* orthorhombic perovskite-type LaGaO3(120)–Zn(0001) interface: r²SCAN+rVV10 (remark: this method failed a lab check: a work of adhesion's change between two substrates) work of separation (WoS) 0.82 J/m², work of adhesion Wad (at most 2γ_metal) 0.82 J/m², wetting angle 65 °
* CuBr(110) [F-43m] on top of Ga2AsP(100) [P-4m2] [zincblende (110)]: r²SCAN+rVV10 work of separation (WoS) 1.14 J/m², distance between the closest film and substrate atoms 2.17 Å, interfacial dipole shift -0.03 eV